First-principles data

According to PBEsol, Hf2Zr2N3 (C2/m) has a B0 of 222 GPa.